Computed values

Formula & Symmetry & Case & Theory & Remark & a$_{iso}$(²⁷Al) [MHz] & b(²⁷Al) = (A$_{∥}$ − A$_{iso}$)/2 [MHz] \\
\hline
wurtzite AlN & P63mc & Hg on Al's site, charge +1, spin 1, about Cs symmetry, nucleus: Al with 4 N at 1.88 to 1.90 Å, 1.9 Å from the atom with the most spin & HSE06 & the isotropic part lacks core polarization & -9.47 & 0.42 \\